Simulation summary

amorphous InGaZnO4 of low density (4.75 g/cm³), O atom (neighbours Ga at 1.85 Å (which has 4 O), In at 2.13 Å (5 O), In at 2.14 Å (5 O)), defect-free, quenched sample 1, 1 eV broadening, energy scale calibrated to ZnO's measured peak
functional: r2SCAN with half a core hole
remark: such values missed their lab check; a learned potential made the glass
O K-edge absorption onset at a cross section of 0.25 Mb: 531.57 eV
E_centroid (O K-edge XAS, 528–548 eV): 538.75 eV
energy of the 1st of 3 peaks in the oxygen K-edge X-ray absorption spectrum: 535.5 eV
position of the 2nd of 3 oxygen K-edge absorption peaks: 538.5 eV
energy position of peak 3 of 3 in the O K-edge absorption spectrum: 541.0 eV

the reaction TiBr4* → TiBr3* + Br* on Si-terminated C54-TiSi2(111) precovered with 17.6 Ti per nm², 1.36 nm² cell
functional: harmonic transition-state theory on RPBE//rev-vdW-DF2
remark: may be too fast, as any rise to the separated fragments isn't counted
base-10 logarithm of the reactive sticking coefficient at 300 °C: 0.0

Si–N bond-breaking step in wet etching of silicon nitride by aqueous OH⁻ (SiH-NH at one corner of a Si4(NH)6 cage cluster, H at the others), 3 further explicit waters, etchant at 1 mol/L, associative path
functional: ωB97M-V/SMD//B3LYP-D4
remark: this method missed its lab check; the change with temperature is unreliable; ωB97M-V's Si-N barriers are far below those from measured etch rates
effective activation Gibbs energy at 80 °C (maximum rise above the lowest preceding minimum, reactants included): 56.6 kJ/mol
log10 of the pseudo-first-order Eyring rate constant per bond in s⁻¹ at 80 °C and 1 mol/L etchant: 4.5

atomic H adsorbed on Si-terminated CoSi2(111) precovered with 8.1 Cl per nm², 1.12 nm² cell
functional: RPBE//rev-vdW-DF2
remark: the same calculation in rev-vdW-DF2 missed its lab check on clean surfaces; the surface itself rearranges
ΔE_form, H2(g) reference: -0.03 eV
E_ads − E_ads(clean surface), positive if weaker: 0.24 eV